| Compound | Symmetry | Method | Calculated E_g (direct) [eV] |
|---|---|---|---|
| gallium niobate (GaNbO4) | C2/m | GGA-PBE | 3.82 |